Computed values

1. adlayer of Cp on Si-terminated TiSi(210) (axes b < c < a), 0.97 nm² cell: r²SCAN+rVV10//rev-vdW-DF2 (remark: not checked against measurements; the surface itself rearranges) E_form per adsorbate (mean, 2.1 nm⁻², reference states CH4(g), H2(g)) 5.41 eV, E_form per adsorbate (mean, 3.1 nm⁻², reference states CH4(g), H2(g)) 5.66 eV, E_form per adsorbate (mean, 4.1 nm⁻², reference states CH4(g), H2(g)) 5.91 eV
2. CN-covered Ir(211), 1.09 nm² cell: rev-vdW-DF2 E_f/adsorbate (mean) at 9.1 per nm², gas references CH4, NH3 and H2 2.38 eV, E_f/adsorbate (mean) at 11.0 per nm², gas references CH4, NH3 and H2 2.61 eV